Na2MgZrSe4 (sodium magnesium zirconium selenide) (P2/m), neutral native Mg interstitial, 32-site supercell by r²SCAN -> M_tot per cell 0.001 μ_B, max. atomic spin moment m_s 0.000 μ_B
NiPd7B4 (nickel palladium boride) (Cm) by GGA-PBEsol -> cell volume per atom 12.1 A^3/atom
Ni3Zn2O8 (nickel zinc oxide) (C2/m) by M06-HF -> calculated widest band gap in the vicinity of the Fermi level 9.287 eV, calculated energy of the lowest unoccupied state relative to the highest occupied state 9.287 eV
Sr2BN2F (Pnma), S substitutional on N (6-fold site), substituted fraction x = 1/16 by r²SCAN+D4 -> M_tot per cell 1 μ_B, max. atomic spin moment m_s 0.092 μ_B
Mg2CoZn3 (R-3m), neutral Mg vacancy, 24-atom cell by r²SCAN -> average displacement of first-nearest-neighbor atoms away from the defect site -0.016 Å, greatest distance moved by any host atom 0.143 Å
MnNiF6 (manganese nickel fluoride) (R-3) by MACE-MPA-0 (machine-learned potential) -> cell volume per atom 12.2 A^3/atom
La3Sc3As2S (Cm) by r²SCAN -> DOS within ~0.4 eV of E_F 1.001 states/eV per atom, ν_VRH 0.256, longitudinal sound velocity v_l (polycrystalline) 4.516 km/s, polycrystalline transverse sound velocity 2.587 km/s, Debye temperature from elastic wave velocities 289.4 K
dimagnesium silicate (P-3m1), Nb substitutional on Si, substituted fraction x = 1/6 by GGA-PBEsol (remark: doubtful: the run may have ended in a false, metastable or unconverged electronic or spin state) -> calculated widest band gap in the vicinity of the Fermi level 4.251 eV, calculated energy of the lowest unoccupied state relative to the highest occupied state 0.000 eV; vs expt.: undoped Mg2SiO4 (forsterite, Pnma): band gap 8.8 eV (298 K, approximate value)